DFT results

## monoclinic BiHg2Ba4AsSb2 (space group Pm, monoclinic)
GGA-PBEsol results
volume: 35 Å³/atom

## KNaCaSn (space group F-43m)
B1WC results
volume: 30 Å³/atom